| compound | symmetry | case | theory | remark | result | lab value |
|---|---|---|---|---|---|---|
| chalcopyrite zinc germanium nitride | - | - | DFT-HSE06 | - | theoretical minimum direct band gap 3.073 eV | ZnGeN2 (Pna21): band gap 3.2 eV |
| NpAsTe (100) surface | P4/nmm | 8.1 Å film | DFT-r2SCAN | doubtful: the cell isn't fully relaxed | net spin moment 1.30 μ_B/atom | - |
| Ta2TiO6 (001) surface | P42/mnm | 17.8 Å film | r2SCAN+rVV10 | - | WF 3.48 eV | - |
| wolframite indium tantalate | - | H-for-O substitution (HO) (next to 1 In and 2 Ta), 12.5% H | EV93 | - | theoretical largest gap near EF 3.297 eV; theoretical energy gap between occupied and unoccupied states 0.000 eV | - |